Simulation summary

monoclinic Ga2O3, Li on the Ga site adjacent to Ca on the Ga site, charge -2, spin 1/2, on the Ga site with 4 O at a mean 1.84 Å and the Ga site with 6 O at a mean 2.00 Å, about C1 symmetry, nucleus: Ga with 4 O at 1.78 to 1.89 Å, 3.01 Å from the atom with the most spin by r2SCAN on HSE06 geometries (remark: the sign means little, as η is near 1) → ⁶⁹Ga nuclear quadrupole coupling eQV_zz/h 24.4 MHz
α-Al2O3 (R-3c), Ga on the Al site adjacent to Cl on the O site, charge +2, spin 1/2, about C1 symmetry, nucleus: Ga with 4 O at 1.80 to 2.11 Å and 1 Cl at 2.33 Å, part of the defect, 2.63 Å from the atom with the most spin by PBEsol on HSE06 geometries → ⁶⁹Ga nuclear quadrupole coupling eQV_zz/h 44.9 MHz, net spin within the atom's Voronoi cell 0.001 electrons